Simulation summary

m-ZrO<sub>2</sub>(-111) hydroxylated with 4.5 bridging OH nm⁻², reaction O-H* + Ru(EtCp)2 → O-Ru(EtCp)* + EtCpH (Ru(EtCp)2 = bis(ethylcyclopentadienyl)ruthenium) at a full inhibitor layer of butanethiol (bound by BuSH + OH* → C4H9S* + H2O; 3.0 per nm²), less one molecule per cell,, 1.33 nm² supercell / rev-vdW-DF2//r2SCAN+rVV10 (remark: not checked against measurements; other bonds change too) / reaction energy (from the separated reactants to the adsorbed products) 1.24 eV / reaction energy (from the separated reactants to the separated products) 1.18 eV
the reaction HCl* → Cl* + H* on Si-terminated CoSi2(111) precovered with 2.0 Co(Cp) per nm², 1.49 nm² cell / r2SCAN+rVV10//rev-vdW-DF2 (remark: not checked against measurements) / reaction energy (each species adsorbed separately) -1.18 eV
amorphous SiO2 with one OH group to six Si (modelled as Si36O75H6), reaction Si-O + HF → Si-F + H-O of one molecule with one Si-O bond, at one 1.62 Å bond picked as typical, with the attacked Si bonded to 4 O, and the leaving O to 2 Si at an angle of 131° to the bond / rev-vdW-DF2 on r2SCAN+rVV10 geometries (remark: the same calculation in r2SCAN+rVV10 missed its lab check on reaction energies; the glass is a bond-switching model; the attacked bond doesn't fully break) / reaction energy (from the free gas and the empty glass, negative if favourable) 0.12 eV
methylated amorphous SiO<sub>2</sub> with 2.8 Si-CH<sub>3</sub>/nm² and 1.4 OH/nm² (model of SiOCH), reaction O-H* + AlHMe2 → O-AlHMe* + CH4 (AlHMe2 = hydridodimethylaluminium), 1.45 nm² supercell / ωB97M-V//r2SCAN+rVV10 (remark: not checked against measurements; one patch of a glass that a learned potential made; the slab may have a lower form) / reaction energy (from the separated reactants to the adsorbed products) -2.29 eV / reaction energy (from the separated reactants to the separated products) -2.08 eV / desorption energy of the gaseous product 0.21 eV
bare ruthenium(0001), reaction Ru(tmm)(CO)3 → C7H5O3Ru* + H* (by C-H scission; Ru(tmm)(CO)3 = tricarbonyl(trimethylenemethane)ruthenium) at a full inhibitor layer of butanethiol (bound by BuSH → C4H9S* + ½ H2; 5.7 per nm²), less one molecule per cell,, 1.57 nm² supercell / r2SCAN+rVV10 (remark: not checked against measurements) / reaction energy (from the separated reactants to the adsorbed products) -0.26 eV
the reaction Ni(PF3)4* → Ni(PF3)3* + PF3* on Si-terminated NiSi2(111) / rev-vdW-DF2 (remark: this method puts whole depositions too far uphill) / reaction energy (each species adsorbed separately) -0.12 eV
Al<sub>2</sub>O<sub>3</sub> in the amorphous state, reaction Al-O + HF → Al-F + H-O of one molecule with one Al-O bond, 3-bond average, typical sites / r2SCAN+rVV10 (remark: this method missed its lab check on reaction energies; a learned potential made the glass; the search is unsure in glasses with a metal; many such bonds gave no path; at some sites the attacked bond doesn't fully break) / reaction energy (from the free gas and the empty glass, negative if favourable) -0.17 eV
(0001) LaF<sub>3</sub> surface, ligand transfer F* + Hacac → acac* + HF, which hands acac to a top La atom (originally bonded to 9 F), 1.33 nm² surface cell / ωB97M-V//r2SCAN+rVV10 (remark: not checked against measurements; other bonds change too) / reaction energy (from the separated reactants to the adsorbed products, before desorption) -0.46 eV
the reaction Mo(CH2CHCHCH2)2* → Mo(CH2CHCHCH2)* + CH2CHCHCH2* on Mo(110) / r2SCAN+rVV10//rev-vdW-DF2 (remark: this method puts whole depositions too far uphill) / reaction energy (each species adsorbed separately) -0.18 eV
SiI<sub>3</sub>OH(ads) → SiI<sub>3</sub>(ads) + OH(ads) on Si-terminated t-WSi<sub>2</sub>(112) / optB88-vdW//rev-vdW-DF2 (remark: not checked against measurements) / reaction energy (each species adsorbed separately) -1.40 eV
hydroxylated monoclinic HfO2(-111), with 2.3 terminal OH, 2.3 bridging OH and 2.3 H2O per nm², reaction O-H* + SiMe3(NMe2) → O-SiMe3* + HNMe2 (first ligand exchange), 1.31 nm² supercell / RPBE//r2SCAN+rVV10 (remark: not checked against measurements; the by-product is still bonded) / reaction energy (from the separated reactants to the adsorbed products, before desorption) 1.30 eV
AlBrI<sub>3</sub>(a) → AlBrI<sub>2</sub>(a) + I(a) on the Al-terminated (110) face of Al<sub>3</sub>Ti / rev-vdW-DF2 (remark: this method puts whole depositions too far uphill) / reaction energy (each species adsorbed separately) -1.01 eV
β-Si3N4(0001) with 6.0 OH and 6.0 NH per nm², reaction O-H* + Hf(NMe2)4 → O-Hf(NMe2)3* + HNMe2 (Hf(NMe2)4 = tetrakis(dimethylamido)hafnium) at a full inhibitor layer of bis(dimethylamino)dimethylsilane (bound by SiMe2(NMe2)2 + H* → SiC4H12N* + C2H7N; 2.0 per nm²), 1.50 nm² cell / rev-vdW-DF2//r2SCAN+rVV10 (remark: not checked against measurements; the separated products may be too high; the slab has a lower form) / reaction energy (from the separated reactants to the separated products) 1.13 eV
dissociation of adsorbed MoO(NH<sub>3</sub>)Cl into adsorbed MoO(NH<sub>3</sub>) and Cl on Mo/N-terminated β-Mo<sub>2</sub>N(001) / RPBE//rev-vdW-DF2 (remark: this method puts whole depositions too far uphill) / reaction energy (each species adsorbed separately) 0.62 eV
the reaction NiO(EtCp)* → Ni(EtCp)* + O* on Ni(111) / rev-vdW-DF2 (remark: this method puts whole depositions too far uphill) / reaction energy (each species adsorbed separately) -0.17 eV
splitting of Al(CH<sub>3</sub>)F* into AlF* and CH<sub>3</sub>* on the Al<sub>3</sub>Ta(110) surface with aluminum as the outermost layer / RPBE//rev-vdW-DF2 (remark: this method puts whole depositions too far uphill) / reaction energy (each species adsorbed separately) 0.65 eV